Calculated properties

CaY6Te8 in Fm-3m by r2SCAN+rVV10 → bulk modulus 58 GPa